Calculated properties

1. LiRaLaCl$_6$ (P3): r2SCAN, of the electrons alone, at long wavelengths birefringence 0.040, refractive index 1.817
2. SrLaTc$_4$Si$_4$ (P4/mmm): r2SCAN (remark: the magnetic order is undecided) largest atomic moment 0.34 μB, magnetisation 0.00 T, size of the spin polarisation at Fermi level 0.0 %, lead of parallel spins over the best other order -4 meV per magnetic atom
3. PbBe$_2$N$_2$ (I4/mcm): r2SCAN volume 12.2 Å³/atom
4. ThBi$_2$ (P4/nmm): r2SCAN resistivity at 300 K of a square wire 8 nm wide in r2SCAN 42.0 μΩ cm
5. La3Ir4Ga4 (I-43m): r2SCAN volume 20.9 Å³/atom
6. KNaB$_{10}$C$_2$ (P4/nmm): r2SCAN electronic permittivity 5.63, lowest optical vibration at Γ 135 cm⁻¹, highest vibration at Γ, with the longitudinal shift 1324 cm⁻¹
7. ZnCN2 (R-3m): a calculation of effective masses (r2SCAN on HSE06's structure, without spin-orbit coupling) mean hole mass 0.86 mₑ, density-of-states mass of the electrons 1.41 mₑ, electron mass in the lightest direction 0.51 mₑ, electron mass in the heaviest direction 0.78 mₑ, electrons' distance to the next band at their edge 4.47 eV, density-of-states mass of the holes 7.73 mₑ
8. CoU$_2$S$_5$ (C2/c): r2SCAN net magnetic moment 0.62 μB/atom
9. MnVTe$_2$ (P$\bar{3}$m1): r2SCAN+rVV10 mean electron effective mass 1.53 m_e
10. KPt$_2$B$_2$ (I4/mmm): PBEsol net magnetic moment 0.00 μB/atom
11. LiSbP2Se6 (Pc): r2SCANh volume 25.3 Å³/atom
12. tetragonal BaO2 (I4/mmm): r2SCAN electronic permittivity 3.38